First-principles data

monoclinic HfO2, substitutional fluorine impurity at the oxygen site complexed with fluorine in an interstitial position, charge +1, spin 1/2, on the O site with 3 Hf at a mean 2.08 Å, about C1 symmetry, nucleus: O with 3 Hf at 2.07 to 2.16 Å and 1 O at 2.22 Å, 2.22 Å from the atom with the most spin by HSE06 (remark: a lower, rearranged state exists) → net p spin on the atom (in its PAW sphere) 0.188 electrons
InGaZnO4 in a low-density amorphous state at 4.75 g/cm³, O atom (bonded to 1 Ga and 2 Zn; 3.28 Å from the defect) at an O vacancy holding one H (charge -1; as H on metal; the missing O was bonded to 2 In and 1 Ga; nearest metals Ga at 1.8 Å, In at 2.2 Å, Zn at 2.7 Å, Ga at 3.0 Å and In at 3.2 Å) by r2SCAN (remark: such values missed their lab check; a learned potential made the glass; it may ionize in a larger cell; metals trap two of the electrons, and in HSE06 such forms are almost never as stable as charge +1; the sign means little, as η is near 1) → quadrupole coupling C_Q of ¹⁷O -4.66 MHz, field-gradient asymmetry η 0.93